Computed values

At the harmonic transition-state theory on RPBE//rev-vdW-DF2 level, transfer of the cyclo-C(CHCH3)CHCHCHCHCH ligand from the Ru adatom of Ru(cyclo-C(CHCH3)CHCHCHCHCH)* to the Ru(10-11) surface (remark: close to its periodic image, so may depend on the cell's size) shows a decadic logarithm of the forward rate coefficient in s⁻¹ at 200 °C of -0.6, a decadic logarithm of the forward rate coefficient in s⁻¹ at 300 °C of 1.7, a decadic logarithm of the forward rate coefficient in s⁻¹ at 400 °C of 3.3 and a base-10 logarithm of the per-site reverse rate constant in s⁻¹ at 300 °C and unit coverages of 0.3. According to harmonic transition-state theory on r²SCAN+rVV10//rev-vdW-DF2, the surface reaction CH2C(O)CHCHCH(ads) + O(ads) → CH2C(O)CHCCH(ads) + OH(ads) on Mo(110) (remark: the same calculation in rev-vdW-DF2 missed its lab check on barriers) has a log10 of the forward rate coefficient in s⁻¹ per surface site at 200 °C, for unit coverages of the reactants of -3.2, a log10 of the forward rate coefficient in s⁻¹ per surface site at 300 °C, for unit coverages of the reactants of -0.3, a log10 of the forward rate coefficient in s⁻¹ per surface site at 400 °C, for unit coverages of the reactants of 1.8 and a base-10 logarithm of the per-site reverse rate constant in s⁻¹ at 300 °C and unit coverages of 5.3. At the harmonic transition-state theory on RPBE//rev-vdW-DF2 level, decomposition of adsorbed Ni(CO)2 to adsorbed Ni(CO) and adsorbed CO on Al/Ni-terminated NiAl(110) shows a decadic logarithm of the forward rate coefficient in s⁻¹ at 200 °C of 7.9, a decadic logarithm of the forward rate coefficient in s⁻¹ at 300 °C of 8.8, a decadic logarithm of the forward rate coefficient in s⁻¹ at 400 °C of 9.4 and a base-10 logarithm of the per-site reverse rate constant in s⁻¹ at 300 °C and unit coverages of 10.8. At the harmonic transition-state theory on rev-vdW-DF2 level, Rh(CH2CHCH2)3* → Rh(CH2CHCH2)2* + CH2CHCH2* on NH/Rh(111) (NH precoverage = 3.8 nm⁻²) (1.57 nm² of surface per periodic cell) (remark: this method missed its lab check on clean surfaces' barriers; only an estimate, as no saddle converged; may be too fast, as any rise to the separated fragments isn't counted) shows a decadic logarithm of the forward rate coefficient in s⁻¹ at 200 °C of 8.3, a decadic logarithm of the forward rate coefficient in s⁻¹ at 300 °C of 9.1 and a decadic logarithm of the forward rate coefficient in s⁻¹ at 400 °C of 9.7.